{"formula": "H₄P₂O₇ molecule in water", "case": "singlet, closed by a hydrogen bond from an acidic OH to another of its oxygens, protonated at phosphoryl O ×4; ligand, in any protonation state: pyrophosphate", "xc": "ωB97M-V/SMD//B3LYP-D4 with no outer waters", "most negative donor atom charge (IAO) [e]": -1.05, "charge of the most positive hydrogen atom in the intrinsic atomic orbital basis [e]": 0.456}